DFT results

At the LAK on r²SCAN geometries level, an O atom (bonded to 1 In and 2 Ga; 3.47 Å from the defect) at interstitial H (charge -1; as a hydroxyl; nearest metals Ga at 2.3 Å, Zn at 2.5 Å, Ga at 2.7 Å, Ga at 2.8 Å and Zn at 3.0 Å) in InGaZnO4 (amorphous, low density, 4.75 g/cm³) (remark: such values missed their lab check; a learned potential made the glass; it may ionize in a larger cell; metals trap two of the electrons, and in HSE06 such forms are almost never as stable as charge +1; includes a lasting rearrangement of the glass) shows a ¹⁷O quadrupole coupling C_Q (eQV_zz/h) of 4.82 MHz.